[PBEsol on HSE06 geometries] hexagonal lanthana, vacancy–H defect pair (V_{O}–H_{i}), charge -2, spin 3/2, on the O site with 4 La at a mean 2.39 Å, about C3v symmetry, nucleus: La with 1 H at 2.33 Å and 6 O at 2.37 to 2.90 Å, 3.78 Å from the atom with the most spin, mean of 3 alike (remark: hardly checked against measurements for such a metal; the ground state is unsure; the orbital term is left out, and may be large; the isotropic part lacks core polarization): isotropic HFCC for lanthanum-139 = 73.1 MHz, axial component T of the ¹³⁹La A-tensor (A∥ = a_iso + 2T) = 5.93 MHz